Computed values

Compound & Space group & Case & Functional & Result & experimental value \\
\hline
Ni$_{3}$GaBi & P$\bar{6}$m2 & - & PBE & crystal density 9.650 g/cm³; mean distance to the closest neighbouring atom 2.439 Å; unit cell dimension a 4.267 Å; length of lattice vector c 4.963 Å; ⟨d$_{NN}$⟩ (Ga site, 8-fold coordination) 2.674 Å & - \\
AlCNi$_{3}$ & Pm$\bar{3}$m & -2.25% biaxial strain in the (001) plane & PBE & crystal density 6.855 g/cm³; mean distance to the closest neighbouring atom 2.011 Å; shortest Ni nearest-neighbour distance 1.844 Å; largest Ni–ligand distance in the first coordination shell 1.915 Å; strain component in the direction normal to (001) 1.488 % & - \\
Rb$_{5}$PI$_{2}$ & P4/mmm & - & PBEsol & crystal density 2.434 g/cm³; mean distance to the closest neighbouring atom 3.526 Å; unit cell dimension a 6.113 Å; length of lattice vector c 13.00 Å; ⟨d$_{NN}$⟩ (I site, 5-fold coordination) 3.517 Å & - \\
ReMoS$_{2}$Se$_{2}$ & Pm & - & PBE+D3(BJ) & crystal density 7.619 g/cm³; mean distance to the closest neighbouring atom 2.426 Å; unit cell dimension a 5.628 Å; b 3.167 Å; length of lattice vector c 6.442 Å; ∠(a, c) of the conventional cell 106.8 degrees & - \\
InGa2P3 & P63mc & - & r2SCAN & crystal density 4.359 g/cm³; mean distance to the closest neighbouring atom 2.392 Å; unit cell dimension a 3.946 Å; length of lattice vector c 19.61 Å; ⟨d$_{NN}$⟩ (P site, 4-fold coordination) 2.430 Å & - \\
CrSiO4 & Cmmm & - & PBEsol & crystal density 4.619 g/cm³; mean distance to the closest neighbouring atom 1.808 Å; unit cell dimension a 6.110 Å; b 6.137 Å; length of lattice vector c 2.763 Å; ⟨d$_{NN}$⟩ (Si site, 6-fold coordination) 1.795 Å & - \\
Cr4AlSnC2 & P-6m2 & - & PBEsol & crystal density 6.749 g/cm³; mean distance to the closest neighbouring atom 2.153 Å; unit cell dimension a 2.921 Å; length of lattice vector c 12.57 Å; ⟨d$_{NN}$⟩ (Sn site, 12-fold coordination) 2.852 Å & - \\
wurtzite ZnTe & P6$_{3}$mc & - & PBEsol & crystal density 5.776 g/cm³; mean distance to the closest neighbouring atom 2.620 Å; unit cell dimension a 4.269 Å; length of lattice vector c 7.030 Å; ⟨d$_{NN}$⟩ (Te site, 4-fold coordination) 2.622 Å & a = 4.31, c = 7.09 Å (wurtzite, 298 K); ZnTe (sphalerite type, F-43m): density 5.641 g/cm³ (298 K, X-ray diffraction) \\
antiperovskite Sr3SnO & Pm-3m & -2% uniaxial strain along [110] & PBE & crystal density 4.812 g/cm³; mean distance to the closest neighbouring atom 2.779 Å; shortest Sr nearest-neighbour distance 2.567 Å; largest Sr–ligand distance in the first coordination shell 2.604 Å; mean strain normal to the load axis 0.379 % & unstrained Sr3SnO (perovskite type, Pm-3m): density 4.78 g/cm³ \\
Cd$_{4}$SSe$_{3}$ & Pmm2 & at 2 GPa & rev-vdW-DF2 & crystal density 6.827 g/cm³; mean distance to the closest neighbouring atom 2.754 Å; ⟨d$_{NN}$⟩ (Cd site, 3-fold coordination) 2.777 Å & - \\
Pb4SSe3 & Pmmm & - & PBEsol & crystal density 8.213 g/cm³; mean distance to the closest neighbouring atom 3.008 Å; unit cell dimension a 4.278 Å; b 6.059 Å; length of lattice vector c 8.562 Å; ⟨d$_{NN}$⟩ (Pb site, 6-fold coordination) 3.027 Å & - \\
SrPbP & P$\bar{6}$m2 & - & PBE & crystal density 6.033 g/cm³; mean distance to the closest neighbouring atom 3.063 Å; unit cell dimension a 4.875 Å; length of lattice vector c 4.357 Å; ⟨d$_{NN}$⟩ (Pb site, 3-fold coordination) 2.815 Å & - \\
Ta$_{3}$VC$_{4}$ & C2/m & - & PBE & crystal density 12.38 g/cm³; mean distance to the closest neighbouring atom 2.182 Å; unit cell dimension a 10.32 Å; b 3.126 Å; length of lattice vector c 5.418 Å; ∠(a, c) of the conventional cell 99.99 degrees & - \\
GaScAlN$_{3}$ & Imm2 & - & LDA & crystal density 5.354 g/cm³; mean distance to the closest neighbouring atom 2.053 Å; unit cell dimension a 2.978 Å; b 4.307 Å; length of lattice vector c 8.883 Å; ⟨d$_{NN}$⟩ (Ga site, 6-fold coordination) 2.119 Å & - \\
ZnHfTa$_{2}$O$_{8}$ & P2 & - & PBE & crystal density 8.515 g/cm³; mean distance to the closest neighbouring atom 1.964 Å; unit cell dimension a 4.817 Å; b 5.799 Å; length of lattice vector c 5.123 Å; ∠(a, c) of the conventional cell 90.97 degrees & - \\
SnPb$_{3}$Se$_{3}$Te & Pm & - & rev-vdW-DF2 & crystal density 7.534 g/cm³; mean distance to the closest neighbouring atom 3.028 Å; unit cell dimension a 4.447 Å; b 4.404 Å; length of lattice vector c 12.44 Å; ∠(a, c) of the conventional cell 90.30 degrees & - \\